[DFT (LDA)] In2SnS (I-42d): formation energy per atom = -0.23 eV/atom
[DFT (LDA)] NbOsSb (F-43m): average volume per atom = 19.2 A^3/atom